Computed values

According to GGA-PBEsol, Li₂SrBaSb₂ (No. 164) has an electron effective mass of 0.35 m₀. According to r²SCAN, BaRhSbO6 (P-31c) (on the lattice of BaRhBiO6) has a magnetic moment per atom of 0.22 μ_B/atom.